Ga2TeSe (P-6m2) / rVV10 / bulk modulus: 29 GPa
rocksalt indium mononitride (Fm-3m) / DFT (PBE) / bulk modulus: 159 GPa [experiment: bulk modulus = 163 GPa (rock-salt, high-pressure phase, zero-pressure value, energy-dispersive XRD)]
ordered GaP₀.₂As₀.₈ (R3m) / SevenNet-l3i5 (machine-learned potential) / bulk modulus: 62 GPa
PdPt₃GeSi₃ (Pm) / MACE-MPA-0 (machine-learned potential) / bulk modulus: 169 GPa